Computed values

r²SCAN+rVV10 predicts that TlMo₃Te₃ [P6₃/m, #176] has a bulk modulus K of 43 GPa.
r²SCAN predicts that the (01-12) surface of InGa5(OH)6F12 [P-3] has a valence band maximum below the vacuum level of 7.94 eV.
HSE gives TlMgB₅O₁₀ [P2₁/c, #14] a calculated energy band gap of 3.44 eV.
r²SCAN gives Li₂MgAl₂S₅ [P2₁, #4] an electronic contribution to the dielectric constant from r2SCAN of 3.94.
r²SCAN predicts that Mn7Pt24Bi [Pm-3m] has an elastic shear modulus of 77 GPa and a modulus of elasticity in tension of 208 GPa.
r²SCAN+rVV10 predicts that RbHTe₂O₆F₂ [P1, #1] has a bulk modulus K of 22 GPa.
HSEsol predicts that NaIn₂₆As₂₆I [R3m, #160] has a formation energy from the elements of -0.33 eV/atom.
r²SCAN gives Sr₃LaTa₃O₁₁(O₂) [P1, #1] a magnetization M of 0.00 μB per atom.